Simulation summary

Crystal, Space group, experiment, Functional, Result
PbCl2F, I4/mmm, -, DFT-HSE06, D_calc 3.785 g/cm³; average distance from each atom to its closest neighbor 2.345 Å; lattice constant a 7.614 Å; unit-cell parameter c 8.993 Å; mean nearest-neighbour (NN) separation for fluorine 2.135 Å; mean nearest-neighbour (NN) separation for chlorine 2.498 Å
lithium barium bismuth antimonide Li4Ba4BiSb3, I4mm, -, DFT-HSE06, D_calc 5.091 g/cm³; average distance from each atom to its closest neighbor 3.107 Å; lattice constant a 7.021 Å; unit-cell parameter c 15.24 Å; average distance between Bi and its 4 nearest neighbours 2.983 Å; average distance between Sb and its 4 nearest neighbours 2.938 Å
intermetallic VPd6Cu2, C2/m, -, DFT-PBEsol, D_calc 11.02 g/cm³; average distance from each atom to its closest neighbor 2.579 Å; lattice constant a 8.363 Å; cell length b 3.862 Å; unit-cell parameter c 7.945 Å; conventional-cell β 106.4 deg
ordered Si0.375Ge0.625, Amm2, -, DFT-r2SCAN, D_calc 4.055 g/cm³; average distance from each atom to its closest neighbor 2.400 Å; lattice constant a 3.939 Å; cell length b 9.619 Å; unit-cell parameter c 9.671 Å; average distance between Si and its 4 nearest neighbours 2.411 Å
hafnium titanium palladium oxide HfTiPd4O12, C2/m, -, DFT-HSE06, D_calc 7.343 g/cm³; average distance from each atom to its closest neighbor 1.973 Å; lattice constant a 10.07 Å; cell length b 8.704 Å; unit-cell parameter c 5.024 Å; conventional-cell β 119.9 deg
vacancy-ordered double perovskite rubidium hexachlorotitanate(IV), -, "density 2.92 g/cm³ (298 K), a = 9.94 Å (K2PtCl6 type (J1_1))", DFT-HSE06, D_calc 2.751 g/cm³; average distance from each atom to its closest neighbor 2.618 Å; lattice constant a 10.14 Å; mean nearest-neighbour (NN) separation for chlorine 2.340 Å
ordered In0.5Ga1.5S3, P1, -, DFT-r2SCAN, D_calc 3.748 g/cm³; average distance from each atom to its closest neighbor 2.275 Å; lattice constant a 6.575 Å; cell length b 6.606 Å; unit-cell parameter c 7.091 Å; average distance between Ga and its 4 nearest neighbours 2.293 Å
Lu3In3Te2Se4, P1, -, DFT-HSE06, D_calc 6.499 g/cm³; average distance from each atom to its closest neighbor 2.907 Å; lattice constant a 7.137 Å; cell length b 7.157 Å; unit-cell parameter c 8.758 Å; average distance between Se and its 3 nearest neighbours 2.811 Å
copper niobium vanadium oxide Cu2NbVO6, R3, -, DFT-r2SCAN, D_calc 5.758 g/cm³; average distance from each atom to its closest neighbor 1.891 Å; lattice constant a 5.089 Å; unit-cell parameter c 14.15 Å; average distance between V and its 3 nearest neighbours 1.804 Å
Al3Ga2NP4, Imm2, -, DFT-r2SCAN, D_calc 3.288 g/cm³; average distance from each atom to its closest neighbor 2.204 Å; lattice constant a 3.697 Å; cell length b 18.79 Å; unit-cell parameter c 5.211 Å; mean nearest-neighbour (NN) separation for gallium 2.010 Å
intermetallic Ni5Co6, C2/m, -, DFT-PBEsol, D_calc 9.400 g/cm³; average distance from each atom to its closest neighbor 2.427 Å; lattice constant a 12.48 Å; cell length b 3.459 Å; unit-cell parameter c 5.498 Å; conventional-cell β 105.6 deg
intermetallic Pd8Cd7AuBi2, C2, -, DFT-PBEsol, D_calc 11.77 g/cm³; average distance from each atom to its closest neighbor 2.816 Å; lattice constant a 9.974 Å; cell length b 9.053 Å; unit-cell parameter c 7.618 Å; conventional-cell β 112.4 deg
In2Ga6As3PSb4, Fmm2, -, DFT-HSE06, D_calc 5.382 g/cm³; average distance from each atom to its closest neighbor 2.549 Å; lattice constant a 8.457 Å; cell length b 8.465 Å; unit-cell parameter c 23.98 Å; average distance between P and its 4 nearest neighbours 2.504 Å
intermetallic Zr3Pd2NiAl3, P-62m, -, DFT-r2SCAN, D_calc 6.768 g/cm³; average distance from each atom to its closest neighbor 2.637 Å; lattice constant a 7.082 Å; unit-cell parameter c 3.537 Å; average distance between Pd and its 9 nearest neighbours 2.779 Å
Hf2ZrSnSe3S5, P1, -, r²SCAN+rVV10, D_calc 5.468 g/cm³; average distance from each atom to its closest neighbor 2.570 Å; lattice constant a 7.400 Å; cell length b 7.401 Å; unit-cell parameter c 7.468 Å; average distance between Se and its 3 nearest neighbours 2.688 Å
ruthenium carbide RuC2, Pmmn, -, DFT-PBEsol, D_calc 7.509 g/cm³; average distance from each atom to its closest neighbor 1.686 Å; average distance between C and its 3 nearest neighbours 1.477 Å